Calculations on gaseous Si2H6 with PBE0-D3(BJ) yield an electric dipole moment of 0.00 D, a HOMO energy (E_HOMO) of -8.38 eV, a calculated frontier orbital energy gap of 8.18 eV, a zero-point vibrational energy of 127.6 kJ mol⁻¹ and a standard molar entropy at 298 K of 274 J/(mol K).